- reaction Cu(Me-amd)* → Cu(CH3NC(CH3)NCH2)* + H* on Al-terminated θ-CuAl2(001) precovered with 15.7 Al per nm², 1.46 nm² cell, Me-amd: N,N'-dimethylacetamidinate: RPBE//rev-vdW-DF2 (remark: the surface itself rearranges; no saddle was found on the path) energy of the proposed path's top relative to the gas-phase reactant -2.03 eV
- the reaction MoF6* → MoF5* + F* on Si-terminated tetragonal MoSi2(112) precovered with 14.5 F per nm², 1.24 nm² cell: optB88-vdW//rev-vdW-DF2 (remark: the same calculation in rev-vdW-DF2 missed its lab check on clean surfaces' barriers; the layer has a lower arrangement that the search missed; the surface itself rearranges; counts from the reactant's rearranged layer; the top may be too high, as its layer is in a higher form than the reactant's; may include a further rebuilding of the surface; any barrier to entering the layer is left out; no saddle was found on the path) energy of the proposed path's top relative to the gas-phase reactant -0.70 eV
- IrCl(CO)3* ⟶ Ir(CO)3* + Cl* on a 7.6 nm⁻² Si-precovered, Si-terminated IrSi(011) surface (b < a < c), simulation cell of 1.57 nm² in the surface plane: optB88-vdW//rev-vdW-DF2 (remark: the same calculation in rev-vdW-DF2 missed its lab check on clean surfaces' barriers; no saddle, as the path falls straight to the products; the top lies below the separated reactants or products) energy of the proposed path's top relative to the gas-phase reactant -2.99 eV
- the reaction Ru(chd)(CO)3* → Ru(chd)(CO)2* + CO* on Ru(10-15) precovered with 11.8 H per nm², 1.69 nm² cell, chd: 1,3-cyclohexadiene: r2SCAN+rVV10//rev-vdW-DF2 (remark: the same calculation in rev-vdW-DF2 missed its lab check on clean surfaces' barriers; no saddle, as the path falls straight to the products; the top lies below the separated reactants or products) energy of the proposed path's top relative to the gas-phase reactant -3.08 eV
- the reaction Ni(CO)4* → Ni(CO)3* + CO* on Si-terminated NiSi2(111) precovered with 7.8 Cl per nm², 1.15 nm² cell: RPBE//rev-vdW-DF2 (remark: no saddle was found on the path) energy of the proposed path's top relative to the gas-phase reactant 1.21 eV, energy of the proposed path's top less that on the clean surface, both relative to the gas 0.03 eV
- loss of one O atom from adsorbed O3 to the Rh(211) surface, leaving O2* and O*, at a chlorine precoverage of 5.6 atoms per nm², simulation cell of 1.07 nm² in the surface plane: RPBE//rev-vdW-DF2 (remark: no saddle, as the path falls straight to the products; a reactant or product has no intact minimum) energy of the proposed path's top relative to the gas-phase reactant -1.17 eV
- reaction Co(CO)3(NO)* → Co(CO)2(NO)* + CO* on the Co/Si termination of CoSi(100) precovered by I at 4.3 per nm², simulation cell of 1.17 nm² in the surface plane: r2SCAN+rVV10//rev-vdW-DF2 (remark: the same calculation in rev-vdW-DF2 missed its lab check on clean surfaces' barriers; the barrier may be far too high, as the top wasn't joined to the reactant; any barrier to entering the layer is left out; no saddle, as the path falls straight to the products; the slab's lower magnetic state isn't used) energy of the proposed path's top relative to the gas-phase reactant -1.51 eV
- the reaction Co(CO)3(NO)* → Co(CO)2(NO)* + CO* on Si-terminated CoSi2(111) precovered with 5.4 Co per nm², 1.12 nm² cell: rev-vdW-DF2 (remark: this method missed its lab check on clean surfaces' barriers; no saddle was found on the path) energy of the proposed path's top relative to the gas-phase reactant -2.74 eV